At the r²SCAN+rVV10 level, an antipolar o-HfO2 (211) film (Pbca, freestanding, 5 cation layers thick) (4 oxygen per 89 Å² of each face exchanged for 2 fluorine apiece, indices for lattice parameters 10.0, 5.2 and 5.0 Å) (remark: not checked against measurements) shows an effective coordination number (ECN) in cation layer 1 from the surface, top and bottom averaged of 6.4, an effective coordination number (ECN) in cation layer 2 from the surface, top and bottom averaged of 6.8 and an effective coordination number (ECN) in cation layer 3 from the surface, top and bottom averaged of 6.9. At the r²SCAN+rVV10 level, a free-standing (100) film of 6 cation layers cut from rutile (P42/mnm) TiO2 (2×2 cell, with 5 HF taken up on each face per 54 Å² cell) (remark: not checked against measurements) shows an effective coordination number (ECN) in cation layer 1 from the surface, top and bottom averaged of 5.6, an effective coordination number (ECN) in cation layer 2 from the surface, top and bottom averaged of 5.8 and an effective coordination number (ECN) in cation layer 3 from the surface, top and bottom averaged of 5.9.